First-principles data

* KFeO₃ (Pm-3m), spins 120° spiral: DFT (PBEsol) DOS within ~0.4 eV of EF 0.677 states/eV per atom, maximum local spin moment 2.232 μB